Simulation summary

polar orthorhombic Hf₀.₅Zr₀.₅O₂ (space group 29) with a cation-site Ce fraction of 6.25% ((111) film, 0% biaxial strain, one Hf₁₅Zr₁₅Ce₂O₆₄ SQS, lowest-barrier unconstrained switching path found, 32 f.u.) was studied in DFT (LDA) (remark: not checked against measurements), where its ferroelectric switching barrier equals 39.3 meV per formula unit.